Computed values

Q: What does PBEsol on r2SCAN geometries give for Al migration by the vacancy mechanism in ZrN in Fm-3m (on N's site, paired with a vacancy of N) (remark: not checked against measurements)?
A: The vacancy–solute binding energy, positive for attraction is 0.24 eV.